DFT results

Calculations on Na3BrCl2 [P-3m1] with r2SCAN meta-GGA yield a volume of 23 Å³ per atom.